Calculated properties

tetragonal Ga1 Sr1 Y1 (P4/nmm); DFT-PBEsol; ab-plane ρ × λ: 30.26 10⁻¹⁶ Ω m²; ρ0 × λ (∥ c): 71.67 10⁻¹⁶ Ω m²; Poisson's ratio (Voigt–Reuss–Hill average): 0.283; aggregate compressional wave velocity VP: 3.587 km s⁻¹; transverse sound velocity vt of the polycrystalline aggregate: 1.975 km s⁻¹; Debye temperature from elastic wave velocities: 208.8 K
trigonal Hf1 N1 Ta1 (P3m1), at the lattice parameters of HfZrN; DFT-PBEsol; ab-plane ρ × λ: 31.04 10⁻¹⁶ Ω m²; ρ0 × λ (∥ c): 22.28 10⁻¹⁶ Ω m²
tetragonal Ir1 Ru1 (P4/nmm); DFT-PBEsol; ab-plane ρ × λ: 3.939 10⁻¹⁶ Ω m²; ρ0 × λ (∥ c): 4.774 10⁻¹⁶ Ω m²
hexagonal Ag1 Sr1 Zn1 (P6̄m2); DFT-r2SCAN; ab-plane ρ × λ: 11.21 10⁻¹⁶ Ω m²
rhombohedral Ca1 Ga1 Ge1 Pd1 (R3m); DFT-r2SCAN; ab-plane ρ × λ: 12.70 10⁻¹⁶ Ω m²; ρ0 × λ (∥ c): 18.94 10⁻¹⁶ Ω m²
Hf2PtPd (P4/mmm); DFT-r2SCAN; ab-plane ρ × λ: 7.640 10⁻¹⁶ Ω m²; ρ0 × λ (∥ c): 7.281 10⁻¹⁶ Ω m²
hexagonal MoP; BLYP; ab-plane ρ × λ: 13.59 10⁻¹⁶ Ω m²; ρ0 × λ (∥ c): 9.356 10⁻¹⁶ Ω m²
ZrAgAl2 (P4/mmm), on the lattice of ZrCuAl2; DFT-r2SCAN; ab-plane ρ × λ: 16.34 10⁻¹⁶ Ω m²; ρ0 × λ (∥ c): 10.52 10⁻¹⁶ Ω m²
L11 PtCu (R3̄m); optB88-vdW; ab-plane ρ × λ: 6.884 10⁻¹⁶ Ω m²; ρ0 × λ (∥ c): 15.67 10⁻¹⁶ Ω m²
tetragonal Au1 Mg1 N1 Ni2 (P4/mmm); SG4; ab-plane ρ × λ: 11.82 10⁻¹⁶ Ω m²; ρ0 × λ (∥ c): 10.74 10⁻¹⁶ Ω m²; Poisson's ratio (Voigt–Reuss–Hill average): 0.342; aggregate compressional wave velocity VP: 5.062 km s⁻¹; transverse sound velocity vt of the polycrystalline aggregate: 2.482 km s⁻¹; Debye temperature from elastic wave velocities: 364.1 K
tetragonal Ag2 Lu1 Y3 (P4/mmm); DFT-PBEsol; ab-plane ρ × λ: 11.50 10⁻¹⁶ Ω m²; ρ0 × λ (∥ c): 50.42 10⁻¹⁶ Ω m²; Poisson's ratio (Voigt–Reuss–Hill average): 0.283; aggregate compressional wave velocity VP: 3.722 km s⁻¹; transverse sound velocity vt of the polycrystalline aggregate: 2.047 km s⁻¹; Debye temperature from elastic wave velocities: 231.8 K
tetragonal Mg1 Pd2 Pt1 (P4/mmm); DFT-PBEsol; ab-plane ρ × λ: 7.224 10⁻¹⁶ Ω m²; ρ0 × λ (∥ c): 6.029 10⁻¹⁶ Ω m²; Poisson's ratio (Voigt–Reuss–Hill average): 0.342; aggregate compressional wave velocity VP: 4.557 km s⁻¹; transverse sound velocity vt of the polycrystalline aggregate: 2.231 km s⁻¹; Debye temperature from elastic wave velocities: 303.1 K
tetragonal Ge2 W3 Zr1 (I4mm); DFT-PBEsol; ab-plane ρ × λ: 26.44 10⁻¹⁶ Ω m²; ρ0 × λ (∥ c): 42.29 10⁻¹⁶ Ω m²; Poisson's ratio (Voigt–Reuss–Hill average): 0.412
trigonal BaSi₂ (P3̄m1), biaxial ε∥ = +0.75%, (0001) plane; DFT-r2SCAN; ab-plane ρ × λ: 25.69 10⁻¹⁶ Ω m²; ρ0 × λ (∥ c): 34.22 10⁻¹⁶ Ω m²; E(ε) − E(0): 1.160 meV/atom; ⟨σ∥⟩ (tension positive): 0.975 GPa
tetragonal In1 Mg1 Sc2 (P4/mmm); DFT-r2SCAN; ab-plane ρ × λ: 15.79 10⁻¹⁶ Ω m²; ρ0 × λ (∥ c): 21.80 10⁻¹⁶ Ω m²
tetragonal Pt2 Sn1 Sr1 Zn1 (I4̄m2); DFT-PBEsol; ab-plane ρ × λ: 10.61 10⁻¹⁶ Ω m²; ρ0 × λ (∥ c): 16.47 10⁻¹⁶ Ω m²; Poisson's ratio (Voigt–Reuss–Hill average): 0.392; aggregate compressional wave velocity VP: 3.538 km s⁻¹; transverse sound velocity vt of the polycrystalline aggregate: 1.490 km s⁻¹; Debye temperature from elastic wave velocities: 181.7 K
BaZnGa (P63/mmc); DFT-PBEsol; ab-plane ρ × λ: 10.90 10⁻¹⁶ Ω m²; ρ0 × λ (∥ c): 27.73 10⁻¹⁶ Ω m²; Poisson's ratio (Voigt–Reuss–Hill average): 0.332; aggregate compressional wave velocity VP: 3.231 km s⁻¹; transverse sound velocity vt of the polycrystalline aggregate: 1.620 km s⁻¹; Debye temperature from elastic wave velocities: 179.3 K
NiAs-type PtSn; DFT-r2SCAN; ab-plane ρ × λ: 8.623 10⁻¹⁶ Ω m²; ρ0 × λ (∥ c): 16.13 10⁻¹⁶ Ω m²
fcc Au, +1.5% [111] uniaxial strain, lateral dimensions fixed; DFT-r2SCAN; ab-plane ρ × λ: 8.510 10⁻¹⁶ Ω m²; ρ0 × λ (∥ c): 8.584 10⁻¹⁶ Ω m²; E(ε) − E(0): 1.451 meV/atom; uniaxial normal stress (compression negative): 2.112 GPa
hexagonal Ag1 Hf1 Zn1 (P6̄m2); DFT-PBEsol; ab-plane ρ × λ: 21.89 10⁻¹⁶ Ω m²; ρ0 × λ (∥ c): 5.806 10⁻¹⁶ Ω m²
rhombohedral Al4 Cu1 Ir1 (R3̄m); DFT-PBEsol; ab-plane ρ × λ: 10.10 10⁻¹⁶ Ω m²; ρ0 × λ (∥ c): 14.32 10⁻¹⁶ Ω m²; Poisson's ratio (Voigt–Reuss–Hill average): 0.323; aggregate compressional wave velocity VP: 5.414 km s⁻¹; transverse sound velocity vt of the polycrystalline aggregate: 2.766 km s⁻¹; Debye temperature from elastic wave velocities: 364.2 K
tetragonal Al1 Si2 (P4/mmm); DFT-PBEsol; ab-plane ρ × λ: 5.589 10⁻¹⁶ Ω m²; ρ0 × λ (∥ c): 5.555 10⁻¹⁶ Ω m²
fcc Ir (Fm-3m), -0.8% biaxial strain in the (111) plane; DFT-r2SCAN; ab-plane ρ × λ: 3.733 10⁻¹⁶ Ω m²; ρ0 × λ (∥ c): 3.650 10⁻¹⁶ Ω m²; E(ε) − E(0): 4.709 meV/atom; ⟨σ∥⟩ (tension positive): -6.859 GPa
tetragonal Hf1 N3 Nb1 Ti1 (I4mm); DFT-PBEsol; ab-plane ρ × λ: 5.354 10⁻¹⁶ Ω m²; ρ0 × λ (∥ c): 23.47 10⁻¹⁶ Ω m²; Poisson's ratio (Voigt–Reuss–Hill average): 0.266; aggregate compressional wave velocity VP: 7.195 km s⁻¹; transverse sound velocity vt of the polycrystalline aggregate: 4.064 km s⁻¹; Debye temperature from elastic wave velocities: 614.0 K
rhombohedral Al1 Ca2 Rh3 (R3̄m); DFT-PBEsol; ab-plane ρ × λ: 17.14 10⁻¹⁶ Ω m²; ρ0 × λ (∥ c): 15.89 10⁻¹⁶ Ω m²; Poisson's ratio (Voigt–Reuss–Hill average): 0.321; aggregate compressional wave velocity VP: 5.239 km s⁻¹; transverse sound velocity vt of the polycrystalline aggregate: 2.691 km s⁻¹; Debye temperature from elastic wave velocities: 346.2 K
rhombohedral S1 Sb1 Sc2 (R3̄m); SOGGA; ab-plane ρ × λ: 12.74 10⁻¹⁶ Ω m²; ρ0 × λ (∥ c): 35.25 10⁻¹⁶ Ω m²
tetragonal Hf1 Ir2 Ti1 (P4/mmm), at the lattice parameters of ScHfIr₂; DFT-r2SCAN; ab-plane ρ × λ: 14.53 10⁻¹⁶ Ω m²; ρ0 × λ (∥ c): 9.551 10⁻¹⁶ Ω m²
trigonal Cu1 Ni1 Sb2 (P3̄m1); DFT-r2SCAN; ab-plane ρ × λ: 10.45 10⁻¹⁶ Ω m²; ρ0 × λ (∥ c): 15.81 10⁻¹⁶ Ω m²
hexagonal Ca1 Cu4 Ni1 (P6̄m2); DFT-PBEsol; ab-plane ρ × λ: 13.98 10⁻¹⁶ Ω m²; ρ0 × λ (∥ c): 12.02 10⁻¹⁶ Ω m²; Poisson's ratio (Voigt–Reuss–Hill average): 0.293; aggregate compressional wave velocity VP: 5.241 km s⁻¹; transverse sound velocity vt of the polycrystalline aggregate: 2.836 km s⁻¹; Debye temperature from elastic wave velocities: 390.0 K
tetragonal Al1 Sb1 Ti1 (P4/nmm); DFT-PBEsol; ab-plane ρ × λ: 9.546 10⁻¹⁶ Ω m²; ρ0 × λ (∥ c): 16.43 10⁻¹⁶ Ω m²; Poisson's ratio (Voigt–Reuss–Hill average): 0.293; aggregate compressional wave velocity VP: 5.272 km s⁻¹; transverse sound velocity vt of the polycrystalline aggregate: 2.851 km s⁻¹; Debye temperature from elastic wave velocities: 355.3 K
tetragonal Hf4 In1 Rh1 (P4/mmm); DFT-PBEsol; ab-plane ρ × λ: 12.44 10⁻¹⁶ Ω m²; ρ0 × λ (∥ c): 36.13 10⁻¹⁶ Ω m²; Poisson's ratio (Voigt–Reuss–Hill average): 0.315; aggregate compressional wave velocity VP: 3.966 km s⁻¹; transverse sound velocity vt of the polycrystalline aggregate: 2.062 km s⁻¹; Debye temperature from elastic wave velocities: 253.6 K
MgPdZn2 (P4/mmm); vdW-DF2; ab-plane ρ × λ: 7.698 10⁻¹⁶ Ω m²; ρ0 × λ (∥ c): 9.889 10⁻¹⁶ Ω m²